Simulation summary

- EuMgBi2 (Fmmm): WC magnetic moment 1.71 μB per atom
- PtPd4Ni4 (I4/mmm): r2SCAN meta-GGA magnetic moment 0.58 μB per atom
- FePtNi6 (P-6m2): r2SCAN meta-GGA magnetic moment 0.99 μB per atom
- Cs2InCrI6 (Fm-3m): optPBE-vdW (remark: not the ground state) magnetic moment 0.30 μB per atom
- Mg5MnPt6 (Immm): r2SCAN meta-GGA magnetic moment 0.38 μB per atom
- Fe4CoNiSn6 (Immm): BLYP magnetic moment 0.37 μB per atom
- CaLaCo4P4 (P4/mmm), (101) face, film thickness 7.1 Å: GGA-PBEsol magnetic moment 0.00 μB per atom
- ZrCoPt2 (I4/mmm), (100) surface, 7.8 Å film: r2SCAN+rVV10 magnetic moment 0.36 μB per atom